First-principles data

V7O8 (C2) / r²SCAN+U / volume 10.3 Å³ per atom
BaHf2O5 (I4/mcm) / DFT-r2SCAN / magnetization M 0.00 Bohr magnetons per atom
LuNiSi2 (Cmcm, #63) / DFT-PBE / volume 15.7 Å³ per atom
RbInO2 (R-3m, #166) / r²SCAN+rVV10 / magnetization M 0.00 Bohr magnetons per atom